First-principles data

MgZnO2 (Pmc21) with Ta on 6.25% of the Mg sites (1.3×10²¹ cm⁻³), ordered alloy, periodic array of neutral dopants, at the undoped r2SCAN lattice, site symmetry 1, no spin-orbit coupling / HSE06 on r²SCAN geometries (remark: not checked against measurements; another form is close in energy, and other methods may prefer it) / centre of the Ta d level in the conduction band measured from the top of the valence band: 6.12 eV / conduction-band Ta d-level bottom (VBM set to zero): 5.61 eV / maximum energy of the Ta d band within the conduction band (VBM = 0): 6.66 eV / filling fraction of the Ta d band within the conduction band: 0.0 % / degree of localisation on Ta of the Ta d level in the conduction band: 52 %